| compound | symmetry | case | theory | remark | result |
|---|---|---|---|---|---|
| Sc₃GaAlN₅ | I4mm, no. 107 | - | PET-OMat-S+D3(BJ) (machine-learned potential) | - | atomic volume 10.5 A^3/atom |
| hcp Y | - | (101̄0) surface, d_slab = 15.6 Å | r²SCAN | - | density of states within about 0.2 eV of the Fermi energy 1.724 states/eV per atom |
| In₂GaAl₂As₅ | R3m, no. 160 | - | GGA-PBEsol | doubtful: the gap is so narrow that the bands may be inverted | electron effective mass 0.03 m_e |
| SnMoSSe₃ | Cm, no. 8 | - | PBE+D3(BJ) | - | density of states within about 0.4 eV of the Fermi energy 0.434 states/eV per atom |